First-principles data

We ran LDA on a neutral Se-on-Te antisite (site 1 of 2) in a sheet of Al8Te4SeS3 (32-atom cell) (remark: doubtful) and found that its EA is 4.2 eV.